BaGa4 (I4/mmm) by r2SCAN -> Bader partial charge averaged over Ba sites 1.22 e, Bader partial charge averaged over Ga sites -0.30 e
YScMg2Au4 (R-3m) by r2SCAN -> Bader partial charge averaged over Y sites 1.77 e, Bader partial charge averaged over Sc sites 1.67 e, Bader partial charge averaged over Mg sites 1.58 e, Bader partial charge averaged over Au sites -1.65 e
monoclinic C7H10N6O8 (C2/c) by r2SCAN+rVV10 -> Bader partial charge averaged over C sites 1.77 e, Bader partial charge averaged over H sites 0.56 e, Bader partial charge averaged over O sites -1.25 e, Bader partial charge averaged over N sites -1.34 e
monoclinic K2UPuN4 (P2/m) by r2SCAN -> Bader partial charge averaged over K sites 0.77 e, Bader partial charge averaged over U sites 2.46 e, Bader partial charge averaged over Pu sites 2.05 e, Bader partial charge averaged over N sites -1.51 e
Rb3IO4 (Imm2) by r2SCAN -> Bader partial charge averaged over Rb sites 0.85 e, Bader partial charge averaged over I sites 2.48 e, Bader partial charge averaged over O sites -1.26 e
Ba3Zn2Ga2 (C2/m) by r2SCAN -> Bader partial charge averaged over Ba sites 1.12 e, Bader partial charge averaged over Zn sites -0.62 e, Bader partial charge averaged over Ga sites -1.06 e
tetragonal europium(III) vanadate (EuVO4) (I41/amd) by r2SCAN -> Bader partial charge averaged over Eu sites 2.21 e, Bader partial charge averaged over V sites 2.26 e, Bader partial charge averaged over O sites -1.12 e
orthorhombic Ti2Co2In (Immm) by r2SCAN -> Bader partial charge averaged over Ti sites 1.26 e, Bader partial charge averaged over Co sites -1.09 e, Bader partial charge averaged over In sites -0.35 e
monoclinic Sc2ZrAu6 (C2/m) by r2SCAN -> Bader partial charge averaged over Sc sites 1.69 e, Bader partial charge averaged over Zr sites 1.82 e, Bader partial charge averaged over Au sites -0.87 e
TlClO3 (R3m) by r2SCAN -> Bader partial charge averaged over Tl sites 0.86 e, Bader partial charge averaged over Cl sites 2.13 e, Bader partial charge averaged over O sites -1.00 e
monoclinic CuPd2Br6 (C2/c) by r2SCAN+U+rVV10 -> Bader partial charge averaged over Cu sites 0.72 e, Bader partial charge averaged over Pd sites 0.50 e, Bader partial charge averaged over Br sites -0.29 e
orthorhombic Ta3V2Mo (Cmmm) by r2SCAN -> Bader partial charge averaged over Ta sites 0.06 e, Bader partial charge averaged over V sites 0.30 e, Bader partial charge averaged over Mo sites -0.79 e